First-principles data

[r²SCAN] Mg₄P₆ON₁₂ (I4̄3m, no. 217), 300 K: median group velocity of heat-carrying phonons = 4.9 km s⁻¹
[r²SCAN+U] GeVO₄ (I4̄, no. 82), 300 K: median group velocity of heat-carrying phonons = 2.9 km s⁻¹